First-principles data

In5Al3As8 (Cm), neutral Va_As (site 3 of 8), 32-atom cell, from the pure elements
functional: PET-OMat-S (machine-learned potential)
energy of formation: 1.9 eV

SnSi7C2Ge6 (Imm2), neutral Si-on-Ge antisite (site 1 of 3), 32-atom cell, from the pure elements
functional: DFT-r2SCAN
energy of formation: -0.1 eV

SrYGa (P4/nmm), neutral Y_Ga, 24-atom cell, from the pure elements
functional: DFT-HSE06
remark: doubtful: it includes the strain energy of another functional's geometry
energy of formation: 4.1 eV

W3RhB3 (Cmcm), neutral Va_W (15-fold site), 42-atom cell, from the pure elements
functional: r2SCAN+SOC
remark: doubtful: it includes the strain energy of another functional's geometry
energy of formation: 2.5 eV